Formula, Space group, System, Theory, Remark, Result
amorphous HfO2 with 6.7×10¹⁴ OH/cm², -, "reaction OH* + EtOH → OEt* + H2O (EtOH = ethanol), supercell area 1.19 nm², p_gas = 10 Pa", transition-state theory on optB88-vdW//r2SCAN+rVV10, not checked against measurements; one patch of a glass that a learned potential made, Arrhenius activation energy for product desorption into the gas phase at 250 °C 0.80 eV; log10(k_des/s⁻¹) of the gaseous product at 250 °C 8.7
4-atom Cu cluster on β-Si3N4(10-10) with 4.5 NH2 and 4.5 NH per nm², -, no chemical reaction with the support, r2SCAN+rVV10, this method missed its lab check; may include a change of the surface itself; an atom lies within the surface, energy of the heaped or upright form less the flat-lying form 0.08 eV
bare Ru(0001), -, "reaction Ru(cymene)(chd) → Ru(cymene)* + chd* (Ru(cymene)(chd) = (1,3-cyclohexadiene)(p-cymene)ruthenium) at a full inhibitor layer of acetic acid (bound by AcOH → C2H3O2* + ½ H2; 7.6 per nm²), less one molecule per cell,, 1.57 nm² cell, gas at 10 Pa", transition-state theory on optB88-vdW//r2SCAN+rVV10, "not checked against measurements; a surface atom is drawn up, over an unknown barrier; from a constrained structure, not a true saddle; its electronic state is in doubt; the final products' energy is unknown; with estimated vibrations", "log10 of the net turnover frequency in s⁻¹ at 150 °C, neglecting competing reactions -76.6; log10 of the net turnover frequency in s⁻¹ at 250 °C, neglecting competing reactions -62.5; log10 of the net turnover frequency in s⁻¹ at 350 °C, neglecting competing reactions -52.9"
amorphous SiO2 with 4.1 OH per nm², -, "reaction O-H* + Ru(acac)3 → O-Ru(acac)2* + Hacac (Ru(acac)3 = tris(acetylacetonato)ruthenium) at a full inhibitor layer of bis(dimethylamino)dimethylsilane (bound by SiMe2(NMe2)2 + H* → SiC4H12N* + C2H7N; 2.1 per nm²), 1.45 nm² cell", rev-vdW-DF2//r2SCAN+rVV10, not checked against measurements; crowded by its periodic images; one patch of a glass that a learned potential made; the slab has a lower form, activation barrier relative to the adsorbed state 3.39 eV
am-InGaZnO4, -, "O atom (bonded to 1 In and 2 Ga; to 1 In, 2 Ga and 1 Zn without the defect; 3.18 Å from the defect) at an O vacancy (charge +2; the missing O was bonded to 2 In, 1 Ga and 1 Zn; nearest metals Ga at 2.1 Å, In at 2.4 Å, Zn at 2.6 Å, In at 2.8 Å and Zn at 3.2 Å)", DFT (r2SCAN), "not checked against measurements; a learned potential made the glass; includes a lasting rearrangement of the glass; without the cell's charged background, about 0.2 eV higher per unit of positive charge; with the core hole its sign may differ", "O 1s binding energy shift in the initial-state approximation, relative to the O mean in the pristine film 0.32 eV; change in the atom's initial-state O 1s binding energy on introducing the defect 0.17 eV"
Al(acac)(CH3)2 adsorbed on Al/Rh-terminated RhAl(110), -, acac: acetylacetonate, rev-vdW-DF2, -, longest C-O bond length in the adsorbate 1.46 Å
an isolated pair of neutral K and I atoms, -, "lowest electronic state found, relative to the separate atoms", scalar-relativistic MP2, not checked against measurements, interaction potential at an internuclear distance of 0.9 Å 268.1 eV; interaction potential at an internuclear distance of 1 Å 185.6 eV; interaction potential at an internuclear distance of 1.1 Å 129.7 eV; interaction potential at an internuclear distance of 1.2 Å 90.48 eV; interaction potential at an internuclear distance of 1.3 Å 62.58 eV; interaction potential at an internuclear distance of 1.4 Å 43.71 eV
B20 CoSi, P213, -, RPBE, not checked against measurements, Sharvin conductance per unit area through the (001) plane 0.0742 ×10¹⁵ S/m²; Sharvin conductance per unit area through the (110) plane 0.0745 ×10¹⁵ S/m²; Sharvin conductance per unit area through the (111) plane 0.0760 ×10¹⁵ S/m²; direction-averaged specific Sharvin conductance 0.0747 ×10¹⁵ S/m²
aqueous-phase reaction between H2O2 and S(GeH3)(GeH2OH) forming H2O and S(GeH3)(OGeH2OH), -, "1 M undissociated species in pure water, implicit solvent only", ωB97M-V/SMD//B3LYP-D4, checked against only a few measurements, "ΔrG(25 °C) -175.1 kJ mol⁻¹; reaction energy (electronic, no ZPE or thermal corrections) -188.7 kJ mol⁻¹"
clean TiN(100) slab, -, "Ga atom (bonded to 3 C, and to N of the surface) of intact adsorbed GaMe3, at a coverage of 0.86/nm²", r2SCAN+rVV10, -, min. Ga-C bond distance 1.99 Å; Ga-C bond length (max) 2.02 Å; Ga–N(surf) bond length 2.07 Å; height above the topmost non-hydrogen atom of the adsorbate-free surface 2.1 Å
Ta_Mo in free-standing monolayer 2H-MoTe2, -, -, hybrid DFT (HSE06), "such sites, shapes and spins missed their lab check", "total spin moment, charge state -1 0.0 Bohr magnetons; dNN(Ta–Te), q = -1 2.75 Å; atomic charge of Ta by Bader partitioning, total charge -1 1.31 e"
ZnO (wurtzite), -, "(0001) film, 0% epitaxial strain", r2SCAN+rVV10, not checked against measurements, "low-frequency dielectric constant for E ⊥ c, clamped cell 8.72; c-axis static dielectric constant, strain-clamped 9.52"
"tetragonal ZrO2 (P42/nmc) with cation sites 6.25% occupied by Sn and O sites 3.12% vacant, uncompensated", -, "cell and ions relaxed to zero stress, single Zr30Sn2O62 SQS cell", r2SCAN+rVV10, -, V per cation 33.72 Å^3
4H-SiC(0001) with a monolayer of OH (one on each top Si site), -, "Hf atom (in C8H25HfN4; bonded to 4 N, and to O of the surface) of reacted Hf(NMe2)4 (turned into C8H25HfN4 (with H from the slab, on O)), at a coverage of 1.02/nm²", PBEsol ΔSCF on r2SCAN+rVV10 geometries, not checked against measurements; an idealized termination; other products may be lower; less sure for a transition metal in a compound, ΔEb(Hf 4f7/2) with respect to Hf with 4 N nearest neighbors in gaseous Hf[N(CH3)2]4 0.56 eV
the gas-phase abstraction RuOF4 + H → RuOF3 + HF, -, -, ωB97M-V//ωB97X-D3(BJ), this method missed its lab check on transition metals' reaction enthalpies, enthalpy change of the reaction at 298 K -292.4 kJ mol⁻¹; Gibbs free energy of the products relative to the reactants at 100 °C and 1 bar -319.1 kJ mol⁻¹; Gibbs free energy of the products relative to the reactants at 200 °C and 1 bar -325.9 kJ mol⁻¹; Gibbs free energy of the products relative to the reactants at 300 °C and 1 bar -332.4 kJ mol⁻¹; Gibbs free energy of the products relative to the reactants at 400 °C and 1 bar -338.7 kJ mol⁻¹
sublimation Al2(StBu)6(s) → Al2(StBu)6(g), -, "molecular crystal, space group P-1, 1 formula unit per primitive cell, an ordered model of a disordered crystal", PBE0-D4//rev-vdW-DF2, the same calculation in rev-vdW-DF2 missed its lab check on differences between like compounds, E_sub (no ZPE or thermal corrections) 147.0 kJ mol⁻¹; ΔH_sub(298 K) estimated as ΔE_static − 2RT 142.0 kJ mol⁻¹; D4 dispersion contribution to the static sublimation energy 172.2 kJ mol⁻¹
*Al(CH3)Cl2 → *Al(CH3)Cl + *Cl on Al3Ta(110) (Al-terminated), -, -, rev-vdW-DF2, -, "TS Al···Cl distance (bond cleavage) 5.41 Å; imaginary frequency of the transition state (magnitude, rigid slab) 24 cm⁻¹; net charge on the adsorbate at the saddle point (Bader partitioning) -1.12 e; E_ZPE(TS) − E_ZPE(IS) -0.01 eV"
am-Ga2O3, -, "O vacancy (charge +1; the missing O was bonded to 3 Ga; nearest metals Ga at 1.7 Å, Ga at 1.7 Å, Ga at 1.8 Å, Ga at 3.7 Å and Ga at 3.7 Å)", hybrid DFT (HSE06), not checked against measurements; a learned potential made the glass, Eq − ½(E_(q−1) + E_(q+1)) (> 0: charge state q never stable) 0.98 eV
gas-phase ion-pair formation e⁻ + SnMe3(vinyl) → SnMe3⁺ + C2H3⁻ + e⁻, -, -, CCSD(T)//ωB97X-D3(BJ), not checked against measurements, thermodynamic threshold (T = 0 K) 9.06 eV
gas-phase dissociation C2H5I⁻ (in loosely held pieces) → CH2ICH2⁻ (as loosely held pieces) + H, -, parent molecule: iodoethane, ωB97M-V//ωB97X-D3(BJ), not checked against measurements, energy change on dissociation at 0 K 1.54 eV
Si2N2O, Cmc21, "interstitial F, in the lowest form on its migration path", hybrid DFT (HSE06), not checked against measurements, "algebraically smallest eigenvalue of Pij, the elastic dipole tensor, in the -1 charge state with EF at the valence-band edge (positive if the crystal expands) 2.2 eV; P2 (principal elastic dipole components ordered P1 ≤ P2 ≤ P3, positive = expansive), q = -1, EF = E_VBM 4.3 eV; largest elastic dipole eigenvalue at charge -1, Fermi energy at the valence-band maximum (positive if the lattice expands) 11.8 eV"
amorphous indium-zinc oxide (1:1 In:Zn), -, "In atom (bonded to 6 O; 3.55 Å from the defect) at an O vacancy (charge +2; the missing O was bonded to 4 In; nearest metals In at 1.8 Å, In at 2.3 Å, In at 2.7 Å, In at 2.7 Å and In at 3.4 Å)", DFT (r2SCAN), "not checked against measurements; a learned potential made the glass; the structure isn't a minimum in HSE06; includes a lasting rearrangement of the glass; without the cell's charged background, about 0.2 eV higher per unit of positive charge; with the core hole its sign may differ", "In 1s binding energy shift in the initial-state approximation, relative to the In mean in the pristine film -0.35 eV; change in the atom's initial-state In 1s binding energy on introducing the defect -0.39 eV"
clean Co(0001) surface, -, "HfCl4 adsorbed on a full inhibitor layer of ethanol (bound by EtOH → C2H5O* + ½ H2; 5.4 per nm²), less one molecule per cell,, 1.47 nm² periodic slab model", optB88-vdW//r2SCAN+rVV10, not checked against measurements; it binds more strongly between the inhibitors; the reference layer relaxed to a lower form, "adsorption energy for molecular (undissociated) adsorption, negative if favorable -0.45 eV"
C, Fd-3m, "ordered alloy with Sn on 1 of 16 C sites, neutral C15Sn cell of symmetry F-43m, in tension along [111], other stresses relaxed", DFT (r2SCAN), -, dilatation at 1% applied strain in tension 0.6 %; dilatation at 2.5% applied strain in tension 1.4 %; dilatation at 3.8% applied strain in tension 2.0 %; dilatation at 4.4% applied strain in tension 2.2 %; dilatation at 5% applied strain in tension 2.5 %; dilatation at 5.6% applied strain in tension 2.8 %
bare W(110), -, "Hf(NO3)4 adsorbed on a full inhibitor layer of acetic acid (bound by AcOH → C2H3O2* + ½ H2; 7.4 per nm²), 1.48 nm² cell", transition-state theory on rev-vdW-DF2//r2SCAN+rVV10, "not checked against measurements; its electronic state is in doubt; the adsorbed precursor is ionized, so this holds only at about one per cell; with estimated vibrations", Arrhenius parameter Ea of molecular desorption at 250 °C 0.78 eV; decadic logarithm of the molecular desorption rate constant in s⁻¹ at 150 °C 8.3; decadic logarithm of the molecular desorption rate constant in s⁻¹ at 250 °C 10.1; decadic logarithm of the molecular desorption rate constant in s⁻¹ at 350 °C 11.3
clean Cu(111) surface, -, "HfI4 adsorbed on a full inhibitor layer of 3-hexyne (bound by hexyne → C6H9* + ½ H2; 2.7 per nm²), less one molecule per cell,, 1.48 nm² periodic slab model", transition-state theory on r2SCAN+rVV10, "not checked against measurements; the inhibitors move aside, over an unknown barrier; with estimated vibrations", Arrhenius parameter Ea of molecular desorption at 250 °C 2.65 eV; log10 of the desorption prefactor of the molecularly adsorbed species in s⁻¹ at 250 °C 18.2; decadic logarithm of the molecular desorption rate constant in s⁻¹ at 150 °C -13.4; decadic logarithm of the molecular desorption rate constant in s⁻¹ at 250 °C -7.3; decadic logarithm of the molecular desorption rate constant in s⁻¹ at 350 °C -3.2
3C-SiC (F-43m) with Al on 3.12% of the Si sites (1.5×10²¹ cm⁻³), -, "periodic array of neutral dopants, at the undoped r2SCAN lattice, no spin-orbit coupling", HSE06 on r2SCAN geometries, this method missed its lab check, "optical effective mass m*_opt (undoped host, rigid bands, same hole concentration) 0.686 m_e; unscreened plasma energy of the undoped host in the rigid-band approximation at the same hole concentration 1.74 eV"
the gas-phase dissociation GeH(OMe)2⁻ → GeH(OMe) + OCH3⁻, -, -, ωB97M-V//ωB97X-D3(BJ), not checked against measurements, energy change on dissociation at 0 K 2.72 eV
SnNb3S6, "P63/mcm, hexagonal", r2SCAN-optimized geometry, DFT (PBEsol), -, Sharvin conductance per unit area through the (0001) plane 0.0525 ×10¹⁵ S/m²; Sharvin conductance per unit area through the (10-10) plane 0.252 ×10¹⁵ S/m²; Sharvin conductance per unit area through the (11-20) plane 0.253 ×10¹⁵ S/m²; Sharvin conductance per unit area through the (10-11) plane 0.239 ×10¹⁵ S/m²
Ge (Fd-3m) with Ga on 1.56% of the Ge sites (6.8×10²⁰ cm⁻³), -, "periodic array of neutral dopants, at the undoped r2SCAN lattice, no spin-orbit coupling, conduction band edge taken at L", HSE06 on r2SCAN geometries, this method missed its lab check; the band edge that is followed isn't the host's outermost in this method, "calculated ΔEg (undoped host, same hole density, jellium background) -0.015 eV"
amorphous InGaZnO_x (In/Ga/Zn molar ratio 2/2/1), -, "Zn atom (bonded to 4 O at 1.93 to 2.06 Å), defect-free quenched configuration #2", r2SCAN with semicore states, such values missed their lab check; a learned potential made the glass, ⁶⁷Zn C_Q -12.8 MHz
clean Rh(111) surface, -, "C atom (bonded to 2 O and C) of intact adsorbed acetic acid, at a coverage of 1.01/nm²", r2SCAN on r2SCAN+rVV10 geometries, -, Bader charge on C in the ground state 1.58 e; Bader charge of C with the core hole (hole charge included) 0.36 e; Bader electrons gained by the adsorbate upon core-hole creation (overestimates the charge transfer) 0.90